C1 Sn1 [R3m]
functional: PET-MAD-S 1.6 (machine-learned potential)
volume: 16.1 Å³/atom

LaYLu2O6 [Pm], +2% uniaxial strain along [100]
functional: PBEsol
hole mass (harmonic mean over directions): 1.056 m_e
energy relative to the unstrained cell: 1.982 meV/atom
uniaxial stress, positive in tension: 2.512 GPa

Ge1 N2 O1 Ti1 [Cc], strained +0.75% in shear between [001] and [100]
functional: r2SCAN
hole mass (harmonic mean over directions): 2.066 m_e
energy relative to the unstrained cell: 0.072 meV/atom
shear stress: 0.195 GPa

B2 CoAl
functional: PBE
lattice constant a: 2.851 Å
density: 6.157 g/cm³
mean distance to the nearest neighbour: 2.469 Å
lab value: a = 2.857 Å (CsCl type), density = 6.14 g/cm³ (B2, from lattice parameters)

Fe5 Ge2 Mn1 Sn2 [Cm]
functional: PBE
energy of formation: -0.03 eV/atom

Si2 Ti1 V1 [Pmm2], biaxially strained by +2.4% in the (010) plane, cell otherwise fixed
functional: MACE-MPA-0 (machine-learned potential)
energy relative to the unstrained cell: 15.57 meV/atom
mean in-plane stress, positive in tension: 7.125 GPa

Al2 Ba1 Hf1 O6 [R32], at 4 GPa
functional: PBE
volume: 10.8 Å³/atom

Ag1 Nb1 [Cmmm], in the MoAg lattice
functional: PBEsol
density of states within about 0.2 eV of the Fermi level: 0.691 states/eV per atom
shear modulus (Hill average): 53.86 GPa
Young's modulus (Hill average): 149.1 GPa
Poisson's ratio (Hill average): 0.384
longitudinal speed of sound in a polycrystal: 5.208 km/s
transverse speed of sound in a polycrystal: 2.257 km/s

Hf2CN [C2/m], -3% uniaxial strain along [100]
functional: PBEsol
longest distance from C to its first shell of neighbours: 2.296 Å
mean transverse strain: 0.734 %

O3 Sb2 [Fdd2]
functional: PBEsol
hole mass (harmonic mean over directions): 1.040 m_e

O3 Pb1 Ti1 [P63/mmc]
functional: PBEsol
lowest optical phonon at the zone centre (negative if imaginary): -92.83 cm⁻¹

Cl3 Si1 [C2/m]
functional: r²SCAN+D3(BJ)
shortest distance from Cl to its first shell of neighbours: 2.030 Å
longest distance from Cl to its first shell of neighbours: 2.032 Å

ordered Hf0.75Zr0.25N [Cmmm], in the Hf3TiN4 lattice
functional: PBEsol
density of states within about 0.2 eV of the Fermi level: 0.301 states/eV per atom
shear modulus (Hill average): 184.9 GPa
Young's modulus (Hill average): 470.6 GPa
Poisson's ratio (Hill average): 0.273
longitudinal speed of sound in a polycrystal: 6.758 km/s
transverse speed of sound in a polycrystal: 3.779 km/s

Bi1 Te4 V1 [P2/m], ε_biax = -3.6% in the (001) plane
functional: PBEsol
net moment: 0.14 μB/atom

C2 Si1 W1 [P-4m2]
functional: PBE
density of states within about 0.2 eV of the Fermi level: 0.681 states/eV per atom
mean Fermi velocity: 4.035 10⁵ m/s

Mg2PdZn [P4/mmm]
functional: PET-OMat-S (machine-learned potential)
elastic constant C44: 53.39 GPa